First-principles data

Within r²SCAN, Ti at the Σ5 (310)[001] symmetric tilt grain boundary in fcc Rh (substituting for Rh 0.6 Å from the boundary plane, one solute atom per 0.91 nm²) (remark: this method missed its lab check) is found to have an E_seg relative to a substitutional site in bulk Rh (negative if bound) of 0.28 eV.